First-principles data

Calculations on a surface F atom (bonded to Si; 0.5 Å below the adsorbate-free surface's top heavy atom) beside intact adsorbed MoO2Cl2 on F-terminated Si(100)-(2×1) (one F per dimer atom) (adsorbed at an areal density of 0.85/nm²) with r2SCAN+rVV10 (remark: a bond of the surface opens) yield a F–Si bond length of 1.60 Å.